Calculated properties

r²SCAN predicts that an O vacancy with added N near the interface of amorphous Al2O3 on amorphous InGaZn4O7 (1.0 Å into the amorphous InGaZn4O7 from interface 1) (remark: one site in one model; shallow levels aren't counted; includes a wider rearrangement of the stack) has a q(EF = E_VBM), a-InGaZn4O7 of 3 e and a thermodynamically stable charge state for EF at the a-InGaZn4O7 CBM of -1 e.